Calculated properties

| Compound | Functional | Remark | Reaction enthalpy ΔHr (298 K) [kJ/mol] |
|---|---|---|---|
| gas-phase conversion of Nb(CH₃O)₂Cl₃ to Nb(CH₃O)₃Cl₂ via protonolysis by CH₃OH with release of HCl | CCSD(T)//ωB97X-D3(BJ) | the same calculation in ωB97M-V missed its lab check on transition metals' reaction enthalpies | -10.1 |